Q: What does RPBE ΔSCF on r2SCAN+rVV10 geometries give for an N atom (bonded to 2 C and Zr, and to W of the surface; one of 3 alike) of intact adsorbed Zr(NMe2)4 on adsorbate-free W (110) facet (θ = 0.88 nm⁻²) (remark: not checked against measurements; at best metastable, as a reacted form is lower)?
A: The core-level N 1s binding-energy shift (relative to N bonded to 2 C and Zr in gaseous Zr(NMe2)4, after adding the adsorbate-free surface's work function) is 0.55 eV.

Task: estimate the HSE06 result for a carbon substitutional on oxygen adjacent to a carbon substitutional on oxygen in alpha-quartz silicon(IV) oxide [P3221] (lowest-energy structure taken separately for each charge) (remark: the supercell may bias an open shell's anisotropy; depends on the cell's size; not checked against measurements).
Answer: change in formation energy at a hydrostatic volume change of -1.5% (charge -1, Fermi level at the valence band top) -38 meV, change in formation energy at a hydrostatic volume change of +1.5% (charge -1, Fermi level at the valence band top) 51 meV, change in formation energy at -2% biaxial strain in the (001) plane (charge -1, Fermi level at the valence band top) -112 meV, change in formation energy at +2% biaxial strain in the (001) plane (charge -1, Fermi level at the valence band top) 203 meV, change in formation energy at -1% strain under uniaxial stress along [100] in the most favourable orientation (charge -1, Fermi level at the valence band top) -82 meV and change in formation energy at +1% strain under uniaxial stress along [100] in the most favourable orientation (charge -1, Fermi level at the valence band top) -44 meV

Q: What does BEEF-vdW on rescaled rev-vdW-DF2 geometries give for Ru(10-11) with one Ru atom 2.3 Å below the surface replaced by In (remark: the same calculation in rev-vdW-DF2 missed its lab check on pure metals)?
A: The substitution energy (In taken from gaseous InH3 minus 3/2 H2, Ru returned to solid Ru) is -0.73 eV and the segregation energy (from the like site 4.4 Å deep, negative if this site is favored) is 0.26 eV.

Q: What does RPBE//rev-vdW-DF2 give for the reaction Si2Cl6* → SiCl2SiCl3* + Cl* on Si/Ti-terminated C54-TiSi2(131) (axes a < b < c) (remark: not checked against measurements)?
A: The reaction energy (each species adsorbed separately) is -2.32 eV.

Task: estimate the HSE06 + one-dimensional multiphonon theory result for interstitial H in MgO [Fm-3m] (net spin 1 μB at charge 0 and 0 μB at charge -1) (remark: one charge is never the lowest (negative U); such values missed their lab check badly, and real capture can be far faster).
Answer: direct multiphonon capture cross-section at 300 K (electron capture at charge 0) 4.7e-14 cm², direct multiphonon capture cross-section at 150 K (electron capture at charge 0) 6.6e-14 cm², direct multiphonon capture cross-section at 450 K (electron capture at charge 0) 3.8e-14 cm², direct multiphonon capture coefficient at 300 K (electron capture at charge 0) 9.2e-07 cm³/s and activation energy of the capture cross-section near 300 K (electron capture at charge 0) -0.01 eV

Q: What does rev-vdW-DF2 give for atomic N adsorbed on Ir(111) precovered with 3.9 N per nm² (1.03 nm² cell)?
A: The shortest bond from adsorbate N to surface Ir is 1.96 Å.

Q: What does r2SCAN molecular dynamics give for the recoil ejection of Br from the surface of initially clean a-HfO2 carrying 0.8 HBr per square nanometre (individual trajectory of bromine recoiling perpendicularly outward from the very top of the slab, initial kinetic energy 5.534 eV, 1 Br–Hf bond to the surface, 0 K, 1.19 nm² cell) (remark: the fragment may still share charge with the slab where its flight was stopped; a learned potential made the glass)?
A: The rise of the Br (at 14.8 fs) is 0.53 Å, the rise of the Br (at 29.8 fs) is 1.02 Å, the rise of the Br (at 47.8 fs) is 1.54 Å, the rise of the Br (at 65.8 fs) is 2.01 Å, the rise of the Br (at 86.8 fs) is 2.51 Å and the rise of the Br (at 110.8 fs) is 3.03 Å.

Q: What does r²SCAN give for an O atom (bonded to 4 In; 2.72 Å from the defect) at interstitial H (charge -1; as a hydroxyl; nearest metals In at 2.4 Å, In at 2.6 Å, In at 2.6 Å, In at 2.9 Å and In at 2.9 Å) in amorphous In2O3 (a-In2O3) (remark: such values missed their lab check; a learned potential made the glass; it may ionize in a larger cell; metals trap two of the electrons, and in HSE06 such forms are almost never as stable as charge +1; includes a lasting rearrangement of the glass)?
A: The quadrupole coupling C_Q of ¹⁷O is 2.71 MHz and the field-gradient asymmetry η is 0.69.